Simulation summary

Task: estimate the r2SCAN result for an a-LaO0.91N0.39 gate dielectric on monolayer MoTe2 (remark: a learned potential made the glass; this method failed its lab check).
Answer: insulator density 5.761 g/cm³ and ion-clamped dielectric constant of the insulator 4.998

Task: estimate the r²SCAN+rVV10 result for TiN(001) on AlF3(10−10) (rhombohedral trifluoride structure) (remark: this method failed a lab check: a work of adhesion's change between two substrates).
Answer: ideal work of separation 0.68 J m⁻², min(W_sep, 2γ_metal) 0.68 J m⁻² and contact angle 128 degrees